Ti$_2$GaAl (space group No. 65) by DFT-PBE => mean atomic volume 16.0 Å³/atom
wurtzite magnesium telluride (space group No. 186), at 3 GPa by GW (G0W0 from PBE) => calculated E$_g$ 4.08 eV [lab value: MgTe (β, wurtzite, P63mc) at ambient pressure: band gap = 3.49 eV (direct)]
Ga5N2As3 (space group Imm2), at 6 GPa by DFT-PBEsol => mean atomic volume 16.4 Å³/atom
TaW (space group No. 65) by DFT-PBE => cell parameter a 3.242 angstrom, lattice constant b 4.622 angstrom, c 4.549 angstrom, theoretical density 17.77 g cm⁻³, nearest-neighbor distance averaged over all atoms 2.793 angstrom, smallest first-neighbour distance of tungsten 2.793 angstrom
Bi$_2$MnFeO$_6$ (space group No. 146) by DFT-PBEsol => E$_f$ -1.40 eV/atom
CdSn$_4$S$_5$ (space group No. 139), -0.75% biaxial strain in the (001) plane by MACE-MPA-0 (machine-learned potential) => elastic strain energy 0.854 meV atom⁻¹, mean in-plane stress σ$_∥$ (positive = tensile) -0.713 GPa
Ir2PtNiSi4 (space group Pm), -1% biaxial strain in the (100) plane by DFT-PBEsol => DOS near E$_F$ (about ±0.2 eV) 0.239 states/eV per atom, elastic strain energy 3.390 meV atom⁻¹, mean in-plane stress σ$_∥$ (positive = tensile) -3.816 GPa
SiSn (space group No. 69) by AM05 => min. optical phonon freq. at Γ (imag. as negative) 45.48 cm-1
Au$_3$Ag$_5$ (space group No. 6), -2% uniaxial strain along [100] by SevenNet-l3i5 (machine-learned potential) => elastic strain energy 1.412 meV atom⁻¹, uniaxial stress σ (positive in tension) -1.236 GPa
TlAlPAs (space group No. 156) by DFT-PBEsol => E$_f$ -0.09 eV/atom
Ba3ZrHf2O9 (space group P-3m1) by MACE-MPA-0 (machine-learned potential) => mean atomic volume 15.1 Å³/atom
NbWSe$_4$ (space group No. 187) by PBE+D3(BJ) => theoretical density 8.039 g cm⁻³, nearest-neighbor distance averaged over all atoms 2.562 angstrom, cell parameter a 3.345 angstrom, c 12.63 angstrom, average Nb-site bond length (6 nearest neighbors) 2.577 angstrom
Ga$_8$Se$_5$S$_3$ (space group No. 156), -0.5% biaxial strain in the (0001) plane by r2SCAN+D3(BJ) => strain perpendicular to the (0001) plane 0.260 %
tetragonal perovskite barium titanium oxide, +0.5% uniaxial strain along [001] by vdW-DF-cx => elastic strain energy 0.115 meV atom⁻¹, uniaxial stress σ (positive in tension) 0.547 GPa
Mo$_2$S$_2$SeTe (space group No. 156) by DFT (r2SCAN) (remark: doubtful: it includes the strain energy of another functional's geometry) => E$_f$ -0.70 eV/atom
Ti$_2$CN (space group No. 166) by DFT-PBEsol => DOS near E$_F$ (about ±0.2 eV) 0.331 states/eV per atom
Ru2RhCo (space group P2/m), +1.12% shear strain between [100] and [010] by MACE-MPA-0 (machine-learned potential) => elastic strain energy 0.863 meV atom⁻¹, shear stress 1.839 GPa
Nb3Cr3Ga2 (space group Pmm2) by optB88-vdW => DOS near E$_F$ (about ±0.2 eV) 0.928 states/eV per atom, spin polarization around the Fermi energy -4.55 %, maximum atom-resolved spin moment 0.327 μ_B
MoRe (space group No. 156), at 8 GPa by DFT-PBE => relative volume variation -2.659 %
GeSe (germanium monoselenide), two-dimensional crystal, +6% biaxial strain in its plane by SevenNet-0 (machine-learned potential) => elastic strain energy 31.80 meV atom⁻¹, average in-plane stress σ$_{2D}$ (+ tensile, − compressive) 1.715 N/m
MoNbS$_4$ (space group No. 65) by DFT (r2SCAN) => theoretical density 4.520 g cm⁻³, nearest-neighbor distance averaged over all atoms 2.402 angstrom, cell parameter a 8.370 angstrom, lattice constant b 8.432 angstrom, c 3.301 angstrom, average Nb-site bond length (6 nearest neighbors) 2.444 angstrom
InAlO$_3$ (space group No. 167) by DFT-PBE => theoretical density 6.131 g cm⁻³, nearest-neighbor distance averaged over all atoms 1.964 angstrom, cell parameter a 5.230 angstrom, c 13.02 angstrom, average In-site bond length (12 nearest neighbors) 2.655 angstrom
LuTaO$_4$ (lutetium orthotantalate) (space group No. 115) by DFT (r2SCAN) (remark: doubtful: it includes the strain energy of another functional's geometry) => E$_f$ -3.45 eV/atom
CaGa$_5$ (space group No. 216), at 1 GPa by DFT-PBE => mean atomic volume 20.3 Å³/atom
YSc2N3 (space group P2/m) by SevenNet-l3i5 (machine-learned potential) => B$_0$ 181 GPa
InAuO (space group No. 67), -1% biaxial strain in the (100) plane by DFT-PBEsol => mean atomic volume 19.6 Å³/atom
LiAgF$_4$ (space group No. 14), +4.5% uniaxial strain along [100], other dimensions held by PBE0@PBE => calculated smallest direct gap 4.562 eV
SrMnSbF (space group No. 129), +1.5% uniaxial strain along [001] by DFT-PBEsol => maximum atom-resolved spin moment 3.512 μ_B, elastic strain energy 0.481 meV atom⁻¹, uniaxial stress σ (positive in tension) 0.561 GPa
cubic calcium manganate, at 2.5 GPa by DFT-PBEsol => cell parameter a 3.693 angstrom, theoretical density 4.715 g cm⁻³, nearest-neighbor distance averaged over all atoms 1.999 angstrom
V$_2$Se$_3$Te, two-dimensional crystal by DFT-PBE (remark: doubtful) => valence band maximum below the vacuum level 5.08 eV
BaPbSn$_2$O$_6$ (space group No. 38), +0.5% biaxial strain in the (001) plane by DFT-PBE => m$_h$* (harmonic average over directions) 1.432 m0
Cu$_2$O (dicopper oxide) (space group No. 224), +2.4% biaxial strain in the (001) plane by PBEsol+D3(BJ) => m$_e$* 0.90 m0 [lab value: unstrained Cu2O (Pn-3m): electron mass = 0.96 m_e]